Computed values

## amorphous ternary oxide containing indium and zinc in a mole ratio of 2 to 1, O atom (of a hydroxyl; neighbours In at 2.16 Å (which has 6 O), In at 2.17 Å (5 O), In at 2.33 Å (5 O); H at 0.990 Å; 0.99 Å from the defect) at interstitial H (charge +1; as a hydroxyl; nearest metals In at 2.6 Å, In at 2.6 Å, In at 2.7 Å, Zn at 2.8 Å and Zn at 2.9 Å), convolved with a 1 eV broadening function, energies calibrated on the observed peak of ZnO
r2SCAN with half a core hole results
remark: such values missed their lab check; a learned potential made the glass
onset of the O K-edge absorption (where the cross-section reaches 0.25 Mb): 533.68 eV
centroid of the O K-edge absorption (over 528 to 548 eV): 539.95 eV
peak energy of the O K-edge absorption (1st of 2 peaks): 535.1 eV
peak energy of the O K-edge absorption (2nd of 2 peaks): 539.7 eV

## hydroxylated α-Al2O3(1-102) (4.1 terminal OH/nm², 4.1 bridging OH/nm²), surface Al atom (bonded to 5 O, and to O of the adsorbate; 1.6 Å below the adsorbate-free surface's top heavy atom) beside intact adsorbed EtOH, at a coverage of 0.82/nm²
HSE06 ΔSCF on r2SCAN+rVV10 geometries results
remark: its calibration, in a metal, may not carry over
core-level Al 2p3/2 binding energy (from the vacuum level of the adsorbate-free surface, calibrated to one measured line): 79.18 eV

## amorphous HfO2 with a surface fluorine density of 6.7 nm⁻², surface F atom (bonded to Hf, and to Zr of the adsorbate; 0.8 Å below the adsorbate-free surface's top heavy atom; one of 2 alike) beside intact adsorbed ZrCl4, at a coverage of 0.84/nm²
r2SCAN ΔSCF on r2SCAN+rVV10 geometries results
remark: its lab check passed, but had no case like this; one small patch, and a learned potential made the glass; the surface is metastable, as it has a lower form; a bond of the surface opens
core-level F 1s binding energy (from the vacuum level of the adsorbate-free surface, calibrated to one measured line): 691.36 eV

## Ge-for-Ti substitution in amorphous Ti35Al15N50, site-averaged
RPBE on r2SCAN geometries results
remark: not checked against measurements; a learned potential made the glass; some hops don't start from their lowest state; only 2 sites gave a value; sites were chosen for an easy hop of the host's atom
binding energy to a neighbouring Ti vacancy (positive if they attract): 0.40 eV
activation energy of the vacancy hop relative to Ti's own (barrier difference less binding): -0.69 eV

## amorphous In-Ga oxide (In:Ga = 2:1), O atom (bonded to 4 In at 2.13 to 2.23 Å), defect-free, quenched sample 8
HSE06 on r2SCAN geometries results
remark: such values missed their lab check; a learned potential made the glass
quadrupole coupling C_Q of ¹⁷O: -1.60 MHz

## amorphous ternary oxide containing indium and gallium in a mole ratio of 1 to 5, O atom (bonded to 3 Ga; 3.13 Å from the defect) at an O vacancy with two H 4.2 and 7.2 Å away (charge +2; as one H on metal and a hydroxyl; the missing O was bonded to 3 Ga; the metals nearest to the vacant site are Ga at 1.9 Å, Ga at 2.2 Å, Ga at 2.3 Å, Ga at 3.0 Å and Ga at 3.0 Å)
r2SCAN results
remark: not checked against measurements; a learned potential made the glass; without the cell's charged background, about 0.2 eV higher per unit of positive charge; with the core hole its sign may differ
initial-state O 1s binding-energy shift (relative to its element's mean in the defect-free film): -0.35 eV
initial-state O 1s binding-energy shift (relative to the same atom without the defect): 0.21 eV

## HfZrO4 [Pc], La on Zr's site next to Ta on Hf's site, polar orthorhombic phase, Hf and Zr in alternate (001) planes, charge -1, spin 1/2, about C1 symmetry, nucleus: O with 1 Ta at 2.14 Å, 2 Zr at 2.14 to 2.29 Å and 1 Hf at 2.20 Å, 2.14 Å from the atom with the most spin
r2SCAN on HSE06 geometries results
net spin on the atom (in its Voronoi cell): 0.036 electrons

## amorphous indium gallium zinc oxide with an atomic ratio of In:Ga:Zn = 1:2:1, In atom (bonded to 6 O; to 5 O without the defect; 2.69 Å from the defect) at interstitial H (charge -1; as a hydroxyl; nearest metals In at 2.7 Å, In at 2.9 Å, Ga at 3.1 Å, Ga at 3.2 Å and In at 3.2 Å)
r2SCAN results
remark: such values missed their lab check, which had only other elements; a learned potential made the glass; metals trap two of the electrons, and in HSE06 such forms are almost never as stable as charge +1; includes a lasting rearrangement of the glass
quadrupole coupling C_Q of ¹¹⁵In: -158 MHz
field-gradient asymmetry η: 0.75